Computed values

At the r2SCAN meta-GGA level, Ti<sub>3</sub>OsSi<sub>3</sub> in Cmcm, No. 63 shows a density of 6.69 g/cm3, a cohesive energy of the solid of 5.88 eV/atom and an electronic DOS g(E<sub>F</sub>) of 0.576 per eV per atom. At the r2SCAN meta-GGA level, Hf<sub>9</sub>C<sub>6</sub>As<sub>4</sub> in P-3m1, No. 164 shows a density of 11.49 g/cm3, an E<sub>hull</sub> (compound itself excluded from the hull) of 68 meV atom⁻¹, a cohesive energy of the solid of 7.02 eV/atom and an electronic DOS g(E<sub>F</sub>) of 0.36 per eV per atom. Measurements on LiCa4B3N6 (Im-3m) find a density of 2.626 g/cm³ (cubic, X-ray density). At the r2SCAN+rVV10 level, LiCa<sub>4</sub>B<sub>3</sub>N<sub>6</sub> in Im-3m, No. 229 shows a density of 2.68 g/cm3, an E<sub>hull</sub> (compound itself excluded from the hull) of -47 meV atom⁻¹ and a cohesive energy of the solid of 5.54 eV/atom. According to r2SCAN+D3, OsBr<sub>3</sub> in P6<sub>3</sub>/mcm, No. 193 has a density of 6.71 g/cm3, an E<sub>hull</sub> (compound itself excluded from the hull) of 58 meV atom⁻¹ and an electronic DOS g(E<sub>F</sub>) of 0.65 per eV per atom. According to r2SCAN+rVV10, Li<sub>2</sub>CaMg<sub>2</sub>ON<sub>2</sub> in R-3m, No. 166 has a density of 2.71 g/cm3, an E<sub>hull</sub> (compound itself excluded from the hull) of 64 meV atom⁻¹ and a cohesive energy of the solid of 4.06 eV/atom. At the r2SCAN meta-GGA level, Pt<sub>8</sub>PTe<sub>7</sub> in P-4m2, No. 115 shows a density of 10.05 g/cm3, an E<sub>hull</sub> (compound itself excluded from the hull) of 139 meV atom⁻¹, a cohesive energy of the solid of 4.32 eV/atom and an electronic DOS g(E<sub>F</sub>) of 0.32 per eV per atom. According to r2SCAN+rVV10, MgZrBi in P4/nmm has a density of 7.44 g/cm3, a cohesive energy of the solid of 3.90 eV/atom and an electronic DOS g(E<sub>F</sub>) of 0.235 per eV per atom. According to r2SCAN meta-GGA, Bi<sub>2</sub>MgCdZnI<sub>12</sub> in P312, No. 149 has a density of 5.17 g/cm3, an E<sub>hull</sub> (compound itself excluded from the hull) of 34 meV atom⁻¹ and a cohesive energy of the solid of 2.09 eV/atom. At the r2SCAN meta-GGA level, SrLaMgAsO<sub>6</sub> in P2<sub>1</sub>/m, No. 11 (no spin) shows a density of 6.08 g/cm3 and a cohesive energy of the solid of 5.54 eV/atom. According to r2SCAN+rVV10, trigonal SrGe<sub>2</sub> has a density of 5.16 g/cm3, an E<sub>hull</sub> (compound itself excluded from the hull) of -51 meV atom⁻¹, a cohesive energy of the solid of 3.95 eV/atom and an electronic DOS g(E<sub>F</sub>) of 0.10 per eV per atom. In the lab, GeS2 (phase not stated) shows a density of 2.9 g/cm³. According to r2SCAN+D4, GeS<sub>2</sub> in P4<sub>2</sub>/nmc, No. 137 has a density of 3.39 g/cm3 and an E<sub>hull</sub> (compound itself excluded from the hull) of 29 meV atom⁻¹. According to r2SCAN meta-GGA, Ag<sub>7</sub>Mo<sub>4</sub>O<sub>16</sub> in R-3m, No. 166 has a density of 5.88 g/cm3, an E<sub>hull</sub> (compound itself excluded from the hull) of 25 meV atom⁻¹, a cohesive energy of the solid of 4.58 eV/atom and an electronic DOS g(E<sub>F</sub>) of 0.30 per eV per atom.